Crystal, Case, Method, Remark, Ead (negative values indicate attraction to the surface) [eV]
Hf(OEt)4 adsorbed on α-cristobalite SiO2(101) with 2.4 OSiMe3 and 2.4 OH per nm², 0.61 intact molecules per nm², r²SCAN+rVV10, "not checked against measurements; one of several forms of this termination; counts from the monomer, though the vapour can be largely dimers", -1.07